Computed values

## CH3-covered Ru(10-11), 0.93 nm² cell
r²SCAN+rVV10//rev-vdW-DF2 results
average binding energy per adsorbate at 1.1 per nm², with negative meaning bound: -2.66 eV
average binding energy per adsorbate at 3.2 per nm², with negative meaning bound: -2.63 eV
average binding energy per adsorbate at 5.4 per nm², with negative meaning bound: -2.43 eV
average binding energy per adsorbate at 7.6 per nm², with negative meaning bound: -2.25 eV
average binding energy per adsorbate at 8.6 per nm², with negative meaning bound: -2.14 eV
average binding energy per adsorbate at 9.7 per nm², with negative meaning bound: -2.07 eV

## PF3-covered Mo(110), 1.12 nm² cell
r²SCAN+rVV10//rev-vdW-DF2 results
remark: at best metastable in rev-vdW-DF2; a forced packing, past saturation
average binding energy per adsorbate at 7.1 per nm², with negative meaning bound: -1.24 eV